Computed values

formula	system	method	remark	thermodynamic energy threshold E_thr at 0 K [eV]
the gas-phase dissociative ionization e⁻ + SiH2(nPr) → SiH2⁺ + nPr + 2 e⁻	-	r2SCAN-D4//ωB97X-D3(BJ)	not checked against measurements	11.62
gas-phase dissociative ionization e⁻ + Htriaz → (CH3)2CHNN + NHiPr⁺ (rearranged) + 2 e⁻	parent molecule: 1,3-diisopropyltriazene	B2GP-PLYP-D3(BJ)//ωB97X-D3(BJ)	this method's mean absolute error is over its lab check's limit	6.71
the gas-phase dissociative ionization e⁻ + AlCl2(OH) → AlCl(OH) + Cl⁺ + 2 e⁻	-	r2SCAN-D4//ωB97X-D3(BJ)	not checked against measurements	17.96
reaction SnBr3I(g) + e⁻ → SnBr2I(g) + Br⁻(g)	-	B2GP-PLYP-D3(BJ)//ωB97X-D3(BJ)	not checked against measurements	-0.34
gas-phase dipolar dissociation e⁻ + Mo(C2H4)(CO)3 → Mo(CO)3⁻ + C2H4⁺ + e⁻	-	ωB97M-V//ωB97X-D3(BJ)	not checked against measurements	10.40
Mo⁻ + Cl channel of DEA to gaseous MoCl	-	B2GP-PLYP-D3(BJ)//ωB97X-D3(BJ)	not checked against measurements	3.27
the gas-phase dissociative electron attachment e⁻ + WOCl4 → WCl4⁻ + O	-	B2GP-PLYP-D3(BJ)//ωB97X-D3(BJ)	not checked against measurements	4.30
gas-phase ion-pair formation e⁻ + StBu → tBu⁺ + S⁻ + e⁻	parent molecule: tert-butanethiyl radical	CCSD(T)//ωB97X-D3(BJ)	not checked against measurements	7.72
gas-phase dissociative ionization e⁻ + AsH2(tBu) → AsH(tBu) + H⁺ + 2 e⁻	-	ωB97M-V//ωB97X-D3(BJ)	not checked against measurements	16.55
gas-phase ion-pair dissociation e⁻ + SiHBrI2 → SiBrI2⁺ + H⁻ + e⁻	-	B2GP-PLYP-D3(BJ)//ωB97X-D3(BJ)	not checked against measurements	10.25
gas-phase dissociative ionization e⁻ + GaH2Me → GaH2 + CH3⁺ + 2 e⁻	-	B2GP-PLYP-D3(BJ)//ωB97X-D3(BJ)	not checked against measurements	12.96
reaction CF3OCF=CF2(g) + e⁻ → CF3OCCF2(g) + F⁺(g) + 2e⁻	parent molecule: perfluoro(methyl vinyl ether)	CCSD(T)//ωB97X-D3(BJ)	-	22.56
the gas-phase dissociative ionization e⁻ + Mo(MeCp)2 → Mo(MeCp) + MeCp⁺ + 2 e⁻	-	ωB97M-V//ωB97X-D3(BJ)	not checked against measurements; a ground state's spin is unsure	13.50
reaction ZrOBr(g) + e⁻ → ZrO(g) + Br⁻(g)	-	r2SCAN-D4//ωB97X-D3(BJ)	not checked against measurements; a ground state's spin is unsure	1.01
gas-phase dissociative ionization e⁻ + MoCl2(NCMe)2 → MoCl2(NCMe)⁺ (rearranged) + MeCN + 2 e⁻	NCMe: acetonitrile	ωB97M-V//ωB97X-D3(BJ)	not checked against measurements	8.17
gas-phase ion-pair production with cation rearrangement (e⁻ + C6F12O → CF3CF2C(O)C(CF3)2⁺ + F⁻ + e⁻)	parent molecule: perfluoro(2-methyl-3-pentanone)	ωB97M-V//ωB97X-D3(BJ)	not checked against measurements	9.14